With vdW-DF, we obtain for cubic vanadium [Fd3̄m] an electronic DOS in a window of about ±0.2 eV centered on the Fermi energy of 1.461 states/eV per atom.

Calculations on the (110) surface of PtAuAg2 [Pmm2] (4.6 Å film) with r2SCAN meta-GGA yield a mean NN distance of 2.793 Å, a vertical distance between the film's topmost and bottommost nuclei of 2.488 Å and a shortest interatomic contact of 2.626 Å.